Relaxed structures from a DFT study of these cases:
- (1,3-cyclohexadiene)(p-cymene)ruthenium adsorbed on a full inhibitor layer of bis(dimethylamino)dimethylsilane (bound by SiMe2(NMe2)2 → SiC4H12N* + C2H6N*; 1.1 per nm²) on bare TiN(100)
- the reaction Ru(cymene)(chd) → Ru(cymene)* + chd* (Ru(cymene)(chd) = (1,3-cyclohexadiene)(p-cymene)ruthenium) at a full inhibitor layer of bis(dimethylamino)dimethylsilane (bound by SiMe2(NMe2)2 → SiC4H12N* + C2H6N*; 1.1 per nm²) on bare TiN(100)
- the reaction [C2H6N]* + Ru(cymene)(chd) → [C2H6N]Ru(cymene)* + chd (Ru(cymene)(chd) = (1,3-cyclohexadiene)(p-cymene)ruthenium) at a full inhibitor layer of bis(dimethylamino)dimethylsilane (bound by SiMe2(NMe2)2 → SiC4H12N* + C2H6N*; 1.1 per nm²) on bare TiN(100)
- the reaction Ru(cymene)(chd) → Ru(chd)* + cymene* (Ru(cymene)(chd) = (1,3-cyclohexadiene)(p-cymene)ruthenium) at a full inhibitor layer of bis(dimethylamino)dimethylsilane (bound by SiMe2(NMe2)2 → SiC4H12N* + C2H6N*; 1.1 per nm²) on bare TiN(100)
- (1,3-cyclohexadiene)(p-cymene)ruthenium adsorbed on a full inhibitor layer of bis(dimethylamino)dimethylsilane (bound by SiMe2(NMe2)2 → SiC4H12N* + C2H6N*; 1.1 per nm²), less one molecule per cell, on bare TiN(100)
- the reaction Ru(cymene)(chd) → Ru(cymene)* + chd* (Ru(cymene)(chd) = (1,3-cyclohexadiene)(p-cymene)ruthenium) at a full inhibitor layer of bis(dimethylamino)dimethylsilane (bound by SiMe2(NMe2)2 → SiC4H12N* + C2H6N*; 1.1 per nm²), less one molecule per cell, on bare TiN(100)
- the reaction Ru(cymene)(chd) → Ru(chd)* + cymene* (Ru(cymene)(chd) = (1,3-cyclohexadiene)(p-cymene)ruthenium) at a full inhibitor layer of bis(dimethylamino)dimethylsilane (bound by SiMe2(NMe2)2 → SiC4H12N* + C2H6N*; 1.1 per nm²), less one molecule per cell, on bare TiN(100)
- the reaction [C2H6N]* + Ru(cymene)(chd) → [C2H6N]Ru(cymene)* + chd (Ru(cymene)(chd) = (1,3-cyclohexadiene)(p-cymene)ruthenium) at a full inhibitor layer of bis(dimethylamino)dimethylsilane (bound by SiMe2(NMe2)2 → SiC4H12N* + C2H6N*; 1.1 per nm²), less one molecule per cell, on bare TiN(100)

They can include metastable forms and reference structures, such as a clean host or a free molecule. Learned potentials proposed many of the starting structures, and made any amorphous part.

A slab (C22H40N82RuSiTi80), relaxed in r2SCAN+rVV10 with the first 80 atoms held:
226
Lattice="13.3585 0 0 0 13.3585 0 0 0 27.5" pbc="T T F"
N 0 0 6
N 6.679 0 6
Ti 4.676 0.668 6
Ti 11.355 0.668 6
N 2.672 1.336 6
N 9.351 1.336 6
Ti 0.668 2.004 6
Ti 7.347 2.004 6
N 5.343 2.672 6
N 12.023 2.672 6
Ti 3.34 3.34 6
Ti 10.019 3.34 6
N 1.336 4.008 6
N 8.015 4.008 6
Ti 6.011 4.676 6
Ti 12.691 4.676 6
N 4.008 5.343 6
N 10.687 5.343 6
Ti 2.004 6.011 6
Ti 8.683 6.011 6
N 0 6.679 6
N 6.679 6.679 6
Ti 4.676 7.347 6
Ti 11.355 7.347 6
N 2.672 8.015 6
N 9.351 8.015 6
Ti 0.668 8.683 6
Ti 7.347 8.683 6
N 5.343 9.351 6
N 12.023 9.351 6
Ti 3.34 10.019 6
Ti 10.019 10.019 6
N 1.336 10.687 6
N 8.015 10.687 6
Ti 6.011 11.355 6
Ti 12.691 11.355 6
N 4.008 12.023 6
N 10.687 12.023 6
Ti 2.004 12.691 6
Ti 8.683 12.691 6
Ti 0 0 8.112
Ti 6.679 0 8.112
N 4.676 0.668 8.112
N 11.355 0.668 8.112
Ti 2.672 1.336 8.112
Ti 9.351 1.336 8.112
N 0.668 2.004 8.112
N 7.347 2.004 8.112
Ti 5.343 2.672 8.112
Ti 12.023 2.672 8.112
N 3.34 3.34 8.112
N 10.019 3.34 8.112
Ti 1.336 4.008 8.112
Ti 8.015 4.008 8.112
N 6.011 4.676 8.112
N 12.691 4.676 8.112
Ti 4.008 5.343 8.112
Ti 10.687 5.343 8.112
N 2.004 6.011 8.112
N 8.683 6.011 8.112
Ti 0 6.679 8.112
Ti 6.679 6.679 8.112
N 4.676 7.347 8.112
N 11.355 7.347 8.112
Ti 2.672 8.015 8.112
Ti 9.351 8.015 8.112
N 0.668 8.683 8.112
N 7.347 8.683 8.112
Ti 5.343 9.351 8.112
Ti 12.023 9.351 8.112
N 3.34 10.019 8.112
N 10.019 10.019 8.112
Ti 1.336 10.687 8.112
Ti 8.015 10.687 8.112
N 6.011 11.355 8.112
N 12.691 11.355 8.112
Ti 4.008 12.023 8.112
Ti 10.687 12.023 8.112
N 2.004 12.691 8.112
N 8.683 12.691 8.112
Ti 4.694 0.665 10.218
Ti 11.355 0.666 10.213
N 2.679 1.331 10.24
N 9.354 1.339 10.232
Ti 0.673 2.006 10.22
Ti 7.339 1.991 10.237
N 5.343 2.669 10.239
N 12.023 2.673 10.231
Ti 3.34 3.328 10.229
Ti 10.02 3.347 10.219
N 1.335 4.009 10.236
N 8.015 4.01 10.236
Ti 6.006 4.67 10.23
Ti 12.688 4.68 10.221
N 10.687 5.346 10.232
N 4.007 5.35 10.241
Ti 2.004 6.007 10.222
Ti 8.69 6.019 10.219
N 0.004 6.68 10.239
N 6.678 6.68 10.239
Ti 11.358 7.344 10.224
Ti 4.681 7.373 10.209
N 2.669 8.014 10.238
N 9.342 8.019 10.24
Ti 0.666 8.685 10.218
Ti 7.311 8.695 10.221
N 12.022 9.35 10.238
Ti 3.373 10.012 10.229
Ti 10.022 10.013 10.216
N 1.342 10.684 10.239
N 8.015 10.685 10.238
Ti 6.003 11.351 10.239
Ti 12.689 11.353 10.21
N 4.009 12.025 10.242
N 10.682 12.021 10.238
Ti 2.011 12.691 10.231
Ti 8.662 12.698 10.233
N -0.001 13.356 10.236
N 6.677 13.353 10.242
N 5.343 9.353 10.262
Ti 2.586 1.364 12.231
Ti 9.37 1.352 12.222
Ti 12.037 2.667 12.221
Ti 5.364 2.768 12.242
Ti 1.337 4.02 12.244
Ti 8.031 4.016 12.225
Ti 3.985 5.348 12.228
Ti 10.684 5.35 12.236
Ti 0.005 6.681 12.231
Ti 6.677 6.666 12.23
Ti 2.671 8.02 12.232
Ti 9.354 8.014 12.225
Ti 12.022 9.355 12.231
Ti 1.311 10.689 12.225
Ti 8.018 10.669 12.226
Ti 3.972 11.938 12.239
Ti 10.677 12.021 12.228
Ti 13.348 13.342 12.225
N 4.667 7.324 12.329
N 6.013 11.356 12.349
Ti 6.807 13.337 12.314
N 11.359 0.67 12.385
N 0.661 2.002 12.372
N 7.353 2.015 12.374
N 3.335 3.341 12.386
N 10.026 3.343 12.383
N 6.012 4.685 12.403
N 12.688 4.682 12.363
N 2 6.019 12.391
N 8.687 6.017 12.388
N 11.356 7.35 12.384
N 0.662 8.685 12.388
N 7.354 8.676 12.366
N 3.329 10.019 12.372
N 10.02 10.011 12.389
N 12.685 11.352 12.391
N 1.998 12.692 12.393
N 8.71 12.684 12.398
Ti 5.354 9.329 12.536
N 4.662 0.674 12.703
Si 4.96 0.606 14.411
H 0.354 3.937 14.453
N 5.259 9.148 14.53
N 6.643 0.027 14.645
H 10.698 2.701 14.627
H 11.181 4.88 14.552
H 3.164 9.136 14.683
H 1.371 1.62 14.783
H 7.52 1.945 14.843
H 5.491 3.066 14.769
H 7.326 9.091 14.911
H 6.133 11.327 14.854
H 3.91 11.72 14.882
H 11.483 0.391 15.012
H 8.63 0.58 15.036
H 8.713 4.026 15
H 7.857 11.715 15.024
H 3.942 7.592 15.13
C 4.844 2.297 15.216
H 3.822 2.677 15.184
H 10.494 6.406 15.172
C 4.044 8.697 15.164
C 6.837 12.058 15.246
H 2.783 13.047 15.192
C 7.618 0.943 15.25
H 6.474 7.592 15.319
C 6.388 8.701 15.309
C 3.829 12.744 15.274
C 0.808 3.684 15.414
C 11.002 5.481 15.453
C 1.305 2.35 15.585
C 10.939 2.384 15.639
H 2.5 4.987 15.665
H 8.268 5.517 15.836
H 11.99 5.721 15.849
C 11.371 1.057 15.863
C 8.73 4.537 15.97
H 0.961 5.754 15.979
C 1.514 4.822 16.125
H 4.008 8.981 16.228
H 7.507 0.982 16.343
H 5.146 2.227 16.267
H 6.739 12.104 16.34
H 4.089 12.68 16.336
H 6.301 9.011 16.364
C 10.178 4.677 16.455
H 12.759 12.214 16.533
Ru 12.881 2.478 16.705
C 10.764 3.307 16.716
H 8.125 3.954 16.668
C 1.575 2.016 16.945
C 11.723 0.623 17.165
H 1.875 1.015 17.237
H 10.172 5.218 17.408
C 12.209 12.584 17.4
C 1.658 4.492 17.615
H 11.368 11.906 17.573
C 1.248 3.056 17.876
C 11.1 2.871 18.009
H 2.688 4.659 17.957
C 11.603 1.556 18.229
H 1.024 5.151 18.215
H 12.863 12.536 18.271
H 11.021 3.56 18.842
H 1.243 2.769 18.926
H 11.915 1.265 19.225

A slab (C22H40N82RuSiTi80), relaxed in r2SCAN+rVV10 with the first 80 atoms held:
226
Lattice="13.3585 0 0 0 13.3585 0 0 0 27.5" pbc="T T F"
N 0 0 6
N 6.679 0 6
Ti 4.676 0.668 6
Ti 11.355 0.668 6
N 2.672 1.336 6
N 9.351 1.336 6
Ti 0.668 2.004 6
Ti 7.347 2.004 6
N 5.343 2.672 6
N 12.023 2.672 6
Ti 3.34 3.34 6
Ti 10.019 3.34 6
N 1.336 4.008 6
N 8.015 4.008 6
Ti 6.011 4.676 6
Ti 12.691 4.676 6
N 4.008 5.343 6
N 10.687 5.343 6
Ti 2.004 6.011 6
Ti 8.683 6.011 6
N 0 6.679 6
N 6.679 6.679 6
Ti 4.676 7.347 6
Ti 11.355 7.347 6
N 2.672 8.015 6
N 9.351 8.015 6
Ti 0.668 8.683 6
Ti 7.347 8.683 6
N 5.343 9.351 6
N 12.023 9.351 6
Ti 3.34 10.019 6
Ti 10.019 10.019 6
N 1.336 10.687 6
N 8.015 10.687 6
Ti 6.011 11.355 6
Ti 12.691 11.355 6
N 4.008 12.023 6
N 10.687 12.023 6
Ti 2.004 12.691 6
Ti 8.683 12.691 6
Ti 0 0 8.112
Ti 6.679 0 8.112
N 4.676 0.668 8.112
N 11.355 0.668 8.112
Ti 2.672 1.336 8.112
Ti 9.351 1.336 8.112
N 0.668 2.004 8.112
N 7.347 2.004 8.112
Ti 5.343 2.672 8.112
Ti 12.023 2.672 8.112
N 3.34 3.34 8.112
N 10.019 3.34 8.112
Ti 1.336 4.008 8.112
Ti 8.015 4.008 8.112
N 6.011 4.676 8.112
N 12.691 4.676 8.112
Ti 4.008 5.343 8.112
Ti 10.687 5.343 8.112
N 2.004 6.011 8.112
N 8.683 6.011 8.112
Ti 0 6.679 8.112
Ti 6.679 6.679 8.112
N 4.676 7.347 8.112
N 11.355 7.347 8.112
Ti 2.672 8.015 8.112
Ti 9.351 8.015 8.112
N 0.668 8.683 8.112
N 7.347 8.683 8.112
Ti 5.343 9.351 8.112
Ti 12.023 9.351 8.112
N 3.34 10.019 8.112
N 10.019 10.019 8.112
Ti 1.336 10.687 8.112
Ti 8.015 10.687 8.112
N 6.011 11.355 8.112
N 12.691 11.355 8.112
Ti 4.008 12.023 8.112
Ti 10.687 12.023 8.112
N 2.004 12.691 8.112
N 8.683 12.691 8.112
N -0.001 -0.001 10.237
Ti 4.694 0.664 10.219
Ti 11.355 0.667 10.214
N 2.678 1.331 10.242
N 9.355 1.339 10.233
Ti 0.674 2.011 10.225
Ti 7.34 1.989 10.234
N 5.342 2.669 10.24
N 12.023 2.673 10.233
Ti 3.337 3.33 10.228
Ti 10.02 3.347 10.218
N 1.335 4.009 10.233
N 8.015 4.01 10.236
Ti 6.005 4.67 10.228
Ti 12.692 4.679 10.224
N 10.688 5.346 10.232
N 4.007 5.351 10.239
Ti 2.003 6.005 10.223
Ti 8.689 6.02 10.216
N 0.003 6.681 10.24
N 6.678 6.68 10.239
Ti 11.357 7.344 10.224
Ti 4.68 7.374 10.207
N 2.669 8.014 10.238
N 9.342 8.019 10.239
Ti 0.666 8.686 10.218
Ti 7.311 8.695 10.221
N 12.022 9.35 10.238
Ti 3.374 10.013 10.23
Ti 10.022 10.013 10.217
N 1.342 10.684 10.238
N 8.015 10.685 10.239
Ti 6.002 11.351 10.24
Ti 12.688 11.353 10.21
N 4.009 12.025 10.242
N 10.682 12.022 10.238
Ti 2.01 12.69 10.23
Ti 8.662 12.698 10.234
N 6.677 13.352 10.242
N 5.344 9.353 10.262
Ti 2.585 1.363 12.232
Ti 9.37 1.354 12.223
Ti 12.038 2.671 12.225
Ti 5.363 2.766 12.24
Ti 8.027 4.014 12.221
Ti 3.988 5.35 12.225
Ti 10.685 5.348 12.234
Ti 0.002 6.683 12.232
Ti 6.677 6.665 12.229
Ti 2.67 8.02 12.231
Ti 9.354 8.013 12.225
Ti 12.021 9.355 12.231
Ti 1.31 10.689 12.224
Ti 8.018 10.67 12.226
Ti 3.972 11.935 12.24
Ti 10.678 12.022 12.229
Ti 13.348 13.344 12.225
Ti 1.338 4.024 12.251
N 4.667 7.325 12.328
N 6.013 11.355 12.349
Ti 6.806 13.338 12.315
N 11.359 0.671 12.383
N 0.663 2.003 12.38
N 7.353 2.015 12.373
N 3.339 3.34 12.38
N 10.024 3.344 12.38
N 6.011 4.684 12.403
N 12.683 4.685 12.372
N 2.001 6.023 12.386
N 8.685 6.016 12.38
N 11.354 7.35 12.387
N 0.662 8.685 12.387
N 7.354 8.676 12.365
N 3.328 10.019 12.372
N 10.02 10.012 12.389
N 12.685 11.353 12.391
N 1.997 12.691 12.39
N 8.71 12.685 12.398
Ti 5.355 9.327 12.535
N 4.66 0.675 12.706
Si 4.941 0.563 14.414
H 0.536 4.106 14.405
N 5.267 9.139 14.53
N 6.635 0.02 14.647
H 10.13 5.051 14.577
H 10.604 2.912 14.666
H 3.172 9.116 14.683
H 7.467 1.959 14.845
H 5.294 3.051 14.834
H 2.281 4.003 14.776
H 3.897 11.645 14.824
H 11.513 0.618 14.907
H 7.335 9.084 14.911
H 6.161 11.314 14.857
H 8.608 0.621 15.041
H 1.086 1.731 14.978
H 7.881 11.73 15.023
H 3.957 7.572 15.116
C 1.27 3.913 15.204
C 4.054 8.677 15.16
C 6.856 12.055 15.247
C 3.826 12.661 15.239
H 2.781 12.974 15.181
C 7.587 0.959 15.254
C 4.755 2.209 15.29
H 3.702 2.49 15.338
H 6.489 7.579 15.302
C 6.397 8.687 15.304
H 11.618 5.4 15.495
C 10.53 5.465 15.513
H 10.229 6.514 15.549
C 1.006 2.518 15.727
C 10.754 2.5 15.659
H 8.106 4.164 15.656
C 11.256 1.174 15.804
H 0.466 5.8 15.919
H 4.017 8.951 16.227
H 7.475 0.997 16.346
H 5.127 2.125 16.317
C 1.048 4.956 16.301
H 6.759 12.1 16.341
H 12.528 12.242 16.329
H 4.101 12.567 16.295
H 6.31 8.986 16.362
C 8.41 4.657 16.586
H 2.006 5.375 16.635
H 8 5.67 16.574
C 9.94 4.69 16.688
C 10.472 3.28 16.801
Ru 12.575 2.528 16.945
C 11.437 0.575 17.072
C 1.307 2.156 17.08
H 11.071 11.828 17.231
C 11.918 12.521 17.191
H 1.68 1.178 17.367
H 7.961 4.11 17.418
C 0.335 4.305 17.474
H 10.216 5.209 17.612
C 0.918 3.126 18.05
C 10.694 2.702 18.083
H 12.509 12.377 18.096
C 11.181 1.376 18.216
H 13.222 4.995 18.171
H 10.534 3.307 18.969
H 0.989 2.932 19.114
H 11.363 0.969 19.205

A slab (C22H40N82RuSiTi80), relaxed in r2SCAN+rVV10 with the first 80 atoms held:
226
Lattice="13.3585 0 0 0 13.3585 0 0 0 27.5" pbc="T T F"
N 0 0 6
N 6.679 0 6
Ti 4.676 0.668 6
Ti 11.355 0.668 6
N 2.672 1.336 6
N 9.351 1.336 6
Ti 0.668 2.004 6
Ti 7.347 2.004 6
N 5.343 2.672 6
N 12.023 2.672 6
Ti 3.34 3.34 6
Ti 10.019 3.34 6
N 1.336 4.008 6
N 8.015 4.008 6
Ti 6.011 4.676 6
Ti 12.691 4.676 6
N 4.008 5.343 6
N 10.687 5.343 6
Ti 2.004 6.011 6
Ti 8.683 6.011 6
N 0 6.679 6
N 6.679 6.679 6
Ti 4.676 7.347 6
Ti 11.355 7.347 6
N 2.672 8.015 6
N 9.351 8.015 6
Ti 0.668 8.683 6
Ti 7.347 8.683 6
N 5.343 9.351 6
N 12.023 9.351 6
Ti 3.34 10.019 6
Ti 10.019 10.019 6
N 1.336 10.687 6
N 8.015 10.687 6
Ti 6.011 11.355 6
Ti 12.691 11.355 6
N 4.008 12.023 6
N 10.687 12.023 6
Ti 2.004 12.691 6
Ti 8.683 12.691 6
Ti 0 0 8.112
Ti 6.679 0 8.112
N 4.676 0.668 8.112
N 11.355 0.668 8.112
Ti 2.672 1.336 8.112
Ti 9.351 1.336 8.112
N 0.668 2.004 8.112
N 7.347 2.004 8.112
Ti 5.343 2.672 8.112
Ti 12.023 2.672 8.112
N 3.34 3.34 8.112
N 10.019 3.34 8.112
Ti 1.336 4.008 8.112
Ti 8.015 4.008 8.112
N 6.011 4.676 8.112
N 12.691 4.676 8.112
Ti 4.008 5.343 8.112
Ti 10.687 5.343 8.112
N 2.004 6.011 8.112
N 8.683 6.011 8.112
Ti 0 6.679 8.112
Ti 6.679 6.679 8.112
N 4.676 7.347 8.112
N 11.355 7.347 8.112
Ti 2.672 8.015 8.112
Ti 9.351 8.015 8.112
N 0.668 8.683 8.112
N 7.347 8.683 8.112
Ti 5.343 9.351 8.112
Ti 12.023 9.351 8.112
N 3.34 10.019 8.112
N 10.019 10.019 8.112
Ti 1.336 10.687 8.112
Ti 8.015 10.687 8.112
N 6.011 11.355 8.112
N 12.691 11.355 8.112
Ti 4.008 12.023 8.112
Ti 10.687 12.023 8.112
N 2.004 12.691 8.112
N 8.683 12.691 8.112
Ti 11.347 0.644 10.217
Ti 4.692 0.664 10.22
N 2.673 1.331 10.239
N 9.352 1.337 10.237
Ti 0.665 2.015 10.217
Ti 7.334 1.987 10.239
N 5.343 2.668 10.234
Ti 3.348 3.328 10.213
Ti 10.028 3.345 10.211
N 8.017 4.006 10.235
Ti 6.005 4.668 10.228
N 4.005 5.352 10.237
Ti 1.997 6.01 10.215
Ti 8.683 6.016 10.198
N 6.68 6.678 10.234
Ti 4.688 7.37 10.202
Ti 11.369 7.353 10.228
N 2.669 8.016 10.239
N 9.345 8.022 10.238
Ti 0.646 8.698 10.228
Ti 7.308 8.699 10.21
N 12.024 9.35 10.243
Ti 3.379 10.01 10.226
Ti 10.049 10.026 10.246
N 1.34 10.684 10.231
N 8.019 10.685 10.234
Ti 12.674 11.345 10.214
Ti 6 11.357 10.235
N 4.007 12.025 10.237
N 10.681 12.021 10.243
Ti 2.006 12.685 10.231
Ti 8.671 12.693 10.247
N 6.68 13.351 10.247
N 13.356 13.356 10.231
N 12.021 2.671 10.253
N 1.335 4.012 10.261
Ti 12.687 4.687 10.255
N 10.687 5.35 10.264
N 0.003 6.683 10.274
N 5.345 9.354 10.256
Ti 2.581 1.36 12.221
Ti 9.359 1.355 12.225
Ti 5.365 2.77 12.236
Ti 8.027 4.01 12.22
N 12.689 4.678 12.228
Ti 3.995 5.352 12.22
Ti 6.675 6.661 12.221
Ti 2.678 8.023 12.227
Ti 9.343 8.012 12.213
Ti 1.32 10.689 12.216
Ti 8.013 10.669 12.216
Ti 3.968 11.934 12.231
Ti 13.355 13.344 12.219
Ti 12.024 2.635 12.285
N 10.005 3.336 12.345
Ti 1.365 4.022 12.302
Ti 10.657 5.356 12.31
Ti 0.013 6.7 12.328
N 4.671 7.327 12.329
N 7.354 8.674 12.345
Ti 12.024 9.364 12.321
N 9.975 9.997 12.335
N 6.01 11.358 12.344
N 12.696 11.356 12.333
Ti 10.69 12.028 12.304
Ti 6.797 13.334 12.323
N 11.361 0.687 12.388
N 0.671 1.987 12.368
N 7.348 2.014 12.385
N 3.332 3.343 12.39
N 6.01 4.685 12.403
N 2.026 6.028 12.362
N 8.688 6.012 12.395
N 11.339 7.37 12.36
N 0.686 8.675 12.383
N 3.335 10.018 12.377
N 1.999 12.689 12.387
N 8.7 12.683 12.418
Ti 5.37 9.328 12.52
N 4.645 0.676 12.682
Ru 12.67 4.635 14.181
Si 4.879 0.623 14.392
N 5.39 9.165 14.512
H 1.106 10.718 14.622
H 0.153 12.803 14.616
N 6.541 0.029 14.673
H 3.304 9.054 14.709
H 5.372 3.098 14.777
H 10.653 8.937 14.82
H 7.467 9.214 14.839
H 7.464 1.921 14.864
C 11.312 9.796 14.883
C 10.728 11.123 14.938
H 9.649 11.213 14.893
H 5.987 11.339 14.871
H 3.713 11.781 14.871
H 10.116 2.098 14.963
H 13.056 8.607 14.992
C 12.65 9.612 14.985
H 3.706 2.681 15.138
H 7.694 11.702 15.14
C 11.493 12.226 15.09
H 8.508 0.526 15.171
C 4.732 2.312 15.203
H 4.172 7.585 15.218
C 4.218 8.693 15.192
H 2.668 13.168 15.177
H 11.03 13.205 15.158
C 7.5 0.931 15.312
H 9.268 3.615 15.264
H 6.693 7.707 15.346
C 6.555 8.807 15.281
C 0.234 10.736 15.299
C 6.673 12.066 15.3
C 12.972 12.155 15.328
C 3.697 12.808 15.259
H 12.54 1.855 15.424
H 2.513 5.431 15.512
C 10.042 2.946 15.646
C 12.571 2.918 15.64
H 1.371 2.994 15.697
C 11.356 3.645 15.749
C 0.457 3.568 15.797
H 1.442 7.629 15.78
C 11.422 5.035 16.018
C 0.528 4.957 16.094
H 10.505 5.609 16.087
C 12.667 5.679 16.189
H 4.187 9.036 16.241
H 5.007 2.238 16.26
H 6.483 9.172 16.32
H 0.688 10.517 16.275
H 13.172 12.624 16.3
H 3.957 12.739 16.32
H 7.321 1.011 16.394
C 1.873 5.587 16.391
H 12.679 6.741 16.387
H 6.514 12.126 16.386
H 9.724 2.568 16.623
C 1.783 7.081 16.661
H 2.761 7.467 16.94
H 2.643 3.817 17.426
H 1.101 7.29 17.489
C 2.528 4.889 17.59
H 3.517 5.311 17.778
H 1.92 5.027 18.488

A slab (C22H40N82RuSiTi80), relaxed in r2SCAN+rVV10 with the first 80 atoms held:
226
Lattice="13.3585 0 0 0 13.3585 0 0 0 27.5" pbc="T T F"
N 0 0 6
N 6.679 0 6
Ti 4.676 0.668 6
Ti 11.355 0.668 6
N 2.672 1.336 6
N 9.351 1.336 6
Ti 0.668 2.004 6
Ti 7.347 2.004 6
N 5.343 2.672 6
N 12.023 2.672 6
Ti 3.34 3.34 6
Ti 10.019 3.34 6
N 1.336 4.008 6
N 8.015 4.008 6
Ti 6.011 4.676 6
Ti 12.691 4.676 6
N 4.008 5.343 6
N 10.687 5.343 6
Ti 2.004 6.011 6
Ti 8.683 6.011 6
N 0 6.679 6
N 6.679 6.679 6
Ti 4.676 7.347 6
Ti 11.355 7.347 6
N 2.672 8.015 6
N 9.351 8.015 6
Ti 0.668 8.683 6
Ti 7.347 8.683 6
N 5.343 9.351 6
N 12.023 9.351 6
Ti 3.34 10.019 6
Ti 10.019 10.019 6
N 1.336 10.687 6
N 8.015 10.687 6
Ti 6.011 11.355 6
Ti 12.691 11.355 6
N 4.008 12.023 6
N 10.687 12.023 6
Ti 2.004 12.691 6
Ti 8.683 12.691 6
Ti 0 0 8.112
Ti 6.679 0 8.112
N 4.676 0.668 8.112
N 11.355 0.668 8.112
Ti 2.672 1.336 8.112
Ti 9.351 1.336 8.112
N 0.668 2.004 8.112
N 7.347 2.004 8.112
Ti 5.343 2.672 8.112
Ti 12.023 2.672 8.112
N 3.34 3.34 8.112
N 10.019 3.34 8.112
Ti 1.336 4.008 8.112
Ti 8.015 4.008 8.112
N 6.011 4.676 8.112
N 12.691 4.676 8.112
Ti 4.008 5.343 8.112
Ti 10.687 5.343 8.112
N 2.004 6.011 8.112
N 8.683 6.011 8.112
Ti 0 6.679 8.112
Ti 6.679 6.679 8.112
N 4.676 7.347 8.112
N 11.355 7.347 8.112
Ti 2.672 8.015 8.112
Ti 9.351 8.015 8.112
N 0.668 8.683 8.112
N 7.347 8.683 8.112
Ti 5.343 9.351 8.112
Ti 12.023 9.351 8.112
N 3.34 10.019 8.112
N 10.019 10.019 8.112
Ti 1.336 10.687 8.112
Ti 8.015 10.687 8.112
N 6.011 11.355 8.112
N 12.691 11.355 8.112
Ti 4.008 12.023 8.112
Ti 10.687 12.023 8.112
N 2.004 12.691 8.112
N 8.683 12.691 8.112
Ti 11.348 0.641 10.221
Ti 4.694 0.663 10.22
N 2.674 1.331 10.24
N 9.353 1.337 10.239
Ti 0.665 2.015 10.214
Ti 7.336 1.987 10.237
N 5.344 2.668 10.235
Ti 3.348 3.327 10.213
Ti 10.029 3.343 10.211
N 8.016 4.006 10.236
Ti 6.003 4.67 10.231
N 4.005 5.352 10.236
Ti 1.999 6.007 10.214
Ti 8.68 6.016 10.198
N 6.679 6.678 10.236
Ti 4.689 7.369 10.204
Ti 11.366 7.354 10.229
N 2.669 8.015 10.237
N 9.344 8.023 10.24
Ti 0.647 8.701 10.226
Ti 7.305 8.697 10.217
N 12.022 9.351 10.243
Ti 3.381 10.011 10.227
N 1.341 10.684 10.23
N 8.018 10.683 10.237
Ti 12.672 11.346 10.212
Ti 6 11.356 10.235
N 4.008 12.025 10.235
N 10.683 12.022 10.245
Ti 2.007 12.684 10.233
Ti 8.674 12.691 10.246
N 6.682 13.35 10.244
N 13.357 13.356 10.229
N 12.021 2.67 10.255
N 1.334 4.011 10.26
Ti 12.686 4.684 10.253
N 10.684 5.35 10.261
N 0.003 6.683 10.266
N 5.345 9.353 10.259
Ti 10.05 10.03 10.252
Ti 2.585 1.359 12.222
Ti 9.364 1.356 12.226
Ti 5.365 2.767 12.236
Ti 8.025 4.008 12.22
N 12.685 4.681 12.222
Ti 3.991 5.349 12.223
Ti 6.673 6.662 12.226
Ti 2.677 8.021 12.221
Ti 9.346 8.015 12.216
Ti 1.32 10.691 12.216
Ti 8.009 10.666 12.22
Ti 3.971 11.935 12.231
Ti 13.355 13.347 12.218
Ti 12.027 2.639 12.297
Ti 1.358 4.015 12.303
Ti 10.651 5.351 12.301
Ti 0.014 6.703 12.309
N 4.667 7.326 12.335
Ti 12.043 9.371 12.323
N 9.974 9.99 12.339
N 6.011 11.359 12.341
N 12.7 11.361 12.323
Ti 10.691 12.019 12.32
Ti 6.804 13.338 12.317
N 11.364 0.689 12.385
N 0.672 1.985 12.364
N 7.349 2.013 12.38
N 3.331 3.341 12.391
N 10.003 3.335 12.352
N 6.01 4.683 12.406
N 2.022 6.025 12.354
N 8.687 6.011 12.396
N 11.342 7.368 12.362
N 0.688 8.669 12.377
N 7.346 8.675 12.364
N 3.334 10.018 12.372
N 2.001 12.692 12.385
N 8.704 12.68 12.417
Ti 5.357 9.328 12.543
N 4.654 0.674 12.682
Ru 12.668 4.675 14.173
Si 4.903 0.576 14.39
N 5.303 9.223 14.536
H 1.168 11.127 14.563
H 0.006 13.104 14.614
N 6.584 0.032 14.659
H 3.214 9.365 14.721
H 5.255 3.065 14.828
H 2.903 4.717 14.846
H 10.957 8.897 14.824
H 3.792 11.687 14.801
H 7.427 1.964 14.858
H 7.37 9.027 14.864
C 11.515 9.827 14.872
H 9.705 11.043 14.854
C 10.786 11.082 14.897
H 6.091 11.329 14.862
H 0.047 8.864 14.982
C 12.867 9.805 14.977
C 11.419 12.272 15.03
H 8.544 0.614 15.106
H 7.798 11.739 15.099
H 10.849 13.193 15.094
C 4.685 2.226 15.247
H 10.088 2.339 15.23
H 3.633 2.518 15.208
C 3.761 12.701 15.221
H 2.725 13.047 15.168
C 7.521 0.968 15.285
H 9.235 3.881 15.307
H 1.744 6.896 15.342
C 6.418 8.777 15.336
C 4.082 8.97 15.258
C 0.317 11.035 15.259
C 6.769 12.072 15.279
C 12.893 12.37 15.293
H 3.918 7.889 15.418
H 6.408 7.679 15.491
C 9.995 3.267 15.797
C 11.308 3.979 15.847
C 3.008 5.239 15.802
H 3.91 5.854 15.761
H 10.454 5.972 15.833
H 12.498 2.166 15.887
C 12.525 3.249 15.916
C 11.372 5.397 15.883
C 12.616 6.061 15.947
H 1.32 3.329 16.014
C 0.412 3.916 15.991
C 0.482 5.335 15.986
H 12.638 7.144 15.956
C 1.786 6.096 16.095
H 0.818 10.879 16.224
H 4.98 2.145 16.299
H 6.402 9.229 16.343
H 4.093 9.433 16.261
H 4.038 12.594 16.275
H 13.021 12.838 16.279
H 7.373 1.019 16.372
H 6.629 12.125 16.368
H 3.164 4.491 16.583
H 9.641 3.02 16.803
C 1.906 6.745 17.479
H 2.826 7.33 17.549
H 1.062 7.407 17.685
H 1.929 5.978 18.257
